| formula | symmetry | case | functional | remark | result | measured |
|---|---|---|---|---|---|---|
| YNi3B2 | P6/mmm | on the lattice of YRh3B2 | DFT (r2SCAN) | - | mean density of states in a window of roughly ±0.2 eV centred on E$_{F}$ 0.612 states/eV per atom; Voigt–Reuss–Hill shear modulus 56.91 GPa; isotropic Young's modulus in the Voigt–Reuss–Hill (VRH) scheme 139.1 GPa; elastic stiffness coefficient c$_{11}$ 143.2 GPa; elastic stiffness coefficient c$_{12}$ 34.97 GPa; elastic stiffness coefficient c$_{13}$ 60.44 GPa | - |
| tetragonal Hg$_{5}$Ta | P4/mmm | with the lattice vectors of TaAu$_{5}$ | PBEsol+SOC | - | mean density of states in a window of roughly ±0.2 eV centred on E$_{F}$ 0.497 states/eV per atom | - |
| trigonal Cu$_{2}$Ni$_{3}$Co | P3m1 | uniaxially strained by +2.4% along [11$\bar{2}$0] | DFT (r2SCAN) | - | mean density of states in a window of roughly ±0.2 eV centred on E$_{F}$ 0.871 states/eV per atom; spin polarisation of the electronic states near the Fermi level -65.00 %; maximum local spin moment 1.927 μB | - |
| orthorhombic AlInZnZr | Pmmm | - | hybrid DFT (HSE06) | - | mean density of states in a window of roughly ±0.2 eV centred on E$_{F}$ 0.196 states/eV per atom; average band velocity magnitude at E$_{F}$ 10.66 10⁵ m/s | - |
| white tin (Sn) | - | - | SCAN | - | mean density of states in a window of roughly ±0.2 eV centred on E$_{F}$ 0.456 states/eV per atom; average band velocity magnitude at E$_{F}$ 13.16 10⁵ m/s | - |
| tetragonal MoFeSr$_{2}$O$_{6}$ | I4/m | - | WC | - | mean density of states in a window of roughly ±0.2 eV centred on E$_{F}$ 0.175 states/eV per atom; spin polarisation of the electronic states near the Fermi level -99.99 %; maximum local spin moment 3.672 μB | - |
| WNbS4 | P-6m2 | - | GFN1-xTB (tight binding) | - | mean density of states in a window of roughly ±0.2 eV centred on E$_{F}$ 0.742 states/eV per atom | - |
| rhombohedral Ga$_{4}$SbBi$_{3}$ | R3m | - | optPBE-vdW | - | mean density of states in a window of roughly ±0.2 eV centred on E$_{F}$ 0.084 states/eV per atom | - |
| tetragonal Ni$_{2}$Rh$_{4}$Ti$_{2}$B | I4/mmm | uniaxially strained by +2% along [110] | vdW-DF | - | mean density of states in a window of roughly ±0.2 eV centred on E$_{F}$ 0.662 states/eV per atom | - |
| Pd5PbP | P4/mmm | - | hybrid DFT (HSE06) | - | mean density of states in a window of roughly ±0.2 eV centred on E$_{F}$ 0.299 states/eV per atom | - |
| monoclinic Hg$_{4}$CdSe$_{2}$Te$_{3}$ | C2/m | 6 GPa | DFT (PBEsol) | - | mean density of states in a window of roughly ±0.2 eV centred on E$_{F}$ 0.461 states/eV per atom | - |
| orthorhombic In$_{2}$B$_{3}$N$_{4}$As | Imm2 | +3% (001) biaxial strain | DFT-LDA | doubtful: the k-mesh, or the interpolation on it, may be too coarse | mean density of states in a window of roughly ±0.2 eV centred on E$_{F}$ 0.243 states/eV per atom | - |
| LaPtAu2 | C2/c | - | DFT (r2SCAN) | - | mean density of states in a window of roughly ±0.2 eV centred on E$_{F}$ 0.368 states/eV per atom | - |
| monoclinic Nb$_{2}$PtSe$_{6}$ | C2/m | +1.6% (010) biaxial strain | r2SCAN-L | - | mean density of states in a window of roughly ±0.2 eV centred on E$_{F}$ 0.184 states/eV per atom | - |
| orthorhombic V$_{2}$TaC$_{2}$ | Immm | with the lattice vectors of ZrV$_{2}$C$_{2}$ | DFT (r2SCAN) | - | mean density of states in a window of roughly ±0.2 eV centred on E$_{F}$ 0.457 states/eV per atom | - |
| Ta4NbGa3 | I4/mmm | - | DFT (r2SCAN) | - | mean density of states in a window of roughly ±0.2 eV centred on E$_{F}$ 0.454 states/eV per atom | - |
| Nb3Hf3GeSi2 | P-62m | on the lattice of Zr3Hf3GeSi2 | LAK | - | mean density of states in a window of roughly ±0.2 eV centred on E$_{F}$ 0.432 states/eV per atom | - |
| monoclinic Co$_{6}$SiGe$_{3}$ | Cm | uniaxially strained by -3.6% along [001] | DFT (r2SCAN) | doubtful: the average over energy may be far from the value at the Fermi level itself, and can even change the other way | mean density of states in a window of roughly ±0.2 eV centred on E$_{F}$ 0.382 states/eV per atom | - |
| Ag2Bi2SeS5 | Cm | at 3 GPa | r2SCAN+rVV10 | doubtful: the average over energy may be far from the value at the Fermi level itself, and can even change the other way | mean density of states in a window of roughly ±0.2 eV centred on E$_{F}$ 0.454 states/eV per atom | - |
| hexagonal Au$_{5}$Pt | P$\bar{6}$2m | - | hybrid DFT (HSE06) | - | mean density of states in a window of roughly ±0.2 eV centred on E$_{F}$ 0.248 states/eV per atom | - |
| Mn3Ge | I4/mmm | - | DFT (PBEsol) | - | mean density of states in a window of roughly ±0.2 eV centred on E$_{F}$ 0.626 states/eV per atom; average band velocity magnitude at E$_{F}$ 2.731 10⁵ m/s; spin polarisation of the electronic states near the Fermi level -53.94 %; maximum local spin moment 2.635 μB | ordered moment = 1.9 μB (D0_22, for Mn, 298 K, composition Mn3.4Ge, site II) |
| rhombohedral AlGa$_{4}$N$_{2}$As$_{3}$ | R3m | 10 GPa | DFT-LDA | - | mean density of states in a window of roughly ±0.2 eV centred on E$_{F}$ 0.076 states/eV per atom | - |
| cubic Pt$_{3}$Ta | Pm$\bar{3}$m | -1% (110) biaxial strain | TM | - | mean density of states in a window of roughly ±0.2 eV centred on E$_{F}$ 1.224 states/eV per atom; average band velocity magnitude at E$_{F}$ 2.563 10⁵ m/s; energy relative to the unstrained structure 3.207 meV per atom; mean biaxial stress (tension positive) -3.333 GPa | - |
| L12 Co$_{3}$Ta | - | - | LAK | - | mean density of states in a window of roughly ±0.2 eV centred on E$_{F}$ 0.593 states/eV per atom; average band velocity magnitude at E$_{F}$ 3.088 10⁵ m/s | - |